Computed values

amorphous form of InGaZnO<sub>4</sub>, In atom (bonded to 6 O; 2.68 Å from the defect) at interstitial H (charge -1; as a hydroxyl; nearest metals Ga at 2.5 Å, Ga at 2.7 Å, In at 2.7 Å, Zn at 2.7 Å and Ga at 2.8 Å) by r2SCAN (remark: such values missed their lab check, which had only other elements; a learned potential made the glass; it may ionize in a larger cell; metals trap two of the electrons, and in HSE06 such forms are almost never as stable as charge +1; includes a lasting rearrangement of the glass) => QCC C_Q for In-115 140 MHz, EFG asymmetry parameter η 0.83
amorphous In-Ga-Zn oxide (In:Ga:Zn = 4:2:3), In atom (bonded to 5 O; to 6 O without the defect; 2.44 Å from the defect) at interstitial H (charge +1; as a hydroxyl; nearest metals Zn at 2.3 Å, In at 2.4 Å, Ga at 2.5 Å, Zn at 2.7 Å and In at 3.0 Å) by HSE06 on r²SCAN geometries (remark: such values missed their lab check, which had only other elements; a learned potential made the glass; includes a lasting rearrangement of the glass) => QCC C_Q for In-115 -273 MHz
amorphous In-Ga-Zn-O (In:Ga:Zn = 4:1:1), In atom (neighbours O at 2.13, 2.22, 2.25, 2.27 and 2.36 Å; H at 1.91 Å; nearest metal Ga at 3.17 Å; 1.91 Å from the defect) at an O vacancy holding one H (charge +1; as H on metal; the missing O was bonded to 3 In and 1 Ga; nearest metals In at 2.1 Å, Ga at 2.2 Å, In at 2.3 Å, In at 2.7 Å and Zn at 3.0 Å) by r2SCAN (remark: such values missed their lab check, which had only other elements; a learned potential made the glass) => QCC C_Q for In-115 -188 MHz, EFG asymmetry parameter η 0.52
amorphous In-Ga-Zn-O (In:Ga:Zn = 3:1:2), In atom (bonded to 5 O; 2.99 Å from the defect) at interstitial H (charge -1; as H on metal; nearest metals Ga at 1.8 Å, In at 1.8 Å, Zn at 2.9 Å, In at 3.0 Å and In at 3.3 Å) by HSE06 on r²SCAN geometries (remark: such values missed their lab check, which had only other elements; a learned potential made the glass; usually not the lowest form at this charge) => QCC C_Q for In-115 -297 MHz
amorphous In-Ga-Zn-O (In:Ga:Zn = 1:1:2), In atom (neighbours O at 2.05, 2.19, 2.23, 2.24 and 2.37 Å; H at 1.78 Å; nearest metal Zn at 3.14 Å; 1.78 Å from the defect) at interstitial H (charge -1; as H on metal; nearest metals In at 1.8 Å, In at 2.0 Å, In at 2.9 Å, Zn at 3.0 Å and Zn at 3.0 Å) by LAK on r²SCAN geometries (remark: such values missed their lab check, which had only other elements; a learned potential made the glass; usually not the lowest form at this charge; includes a lasting rearrangement of the glass) => QCC C_Q for In-115 -342 MHz, EFG asymmetry parameter η 0.47
amorphous form of In<sub>2</sub>O<sub>3</sub>, In atom (bonded to 6 O at 2.11 to 2.27 Å), no defects, quench #1 by r2SCAN (remark: such values missed their lab check, which had only other elements; a learned potential made the glass) => QCC C_Q for In-115 -69 MHz, EFG asymmetry parameter η 0.47
amorphous In-Zn oxide (In:Zn = 2:1), In atom (bonded to 5 O; to 6 O without the defect; 3.78 Å from the defect) at an O vacancy holding one H (charge -1; as H on metal; the missing O was bonded to 3 In; nearest metals In at 2.0 Å, In at 2.0 Å, In at 2.2 Å, In at 3.3 Å and In at 3.8 Å) by r2SCAN (remark: such values missed their lab check, which had only other elements; a learned potential made the glass; the structure isn't a minimum in HSE06; it may ionize in a larger cell; metals trap two of the electrons, and in HSE06 such forms are almost never as stable as charge +1; includes a lasting rearrangement of the glass) => QCC C_Q for In-115 -312 MHz, EFG asymmetry parameter η 0.75
amorphous In-Ga-Zn-O (In:Ga:Zn = 10:1:1), In atom (bonded to 6 O at 2.10 to 2.29 Å), no defects, quench #4 by HSE06 on r²SCAN geometries (remark: such values missed their lab check, which had only other elements; a learned potential made the glass) => QCC C_Q for In-115 -148 MHz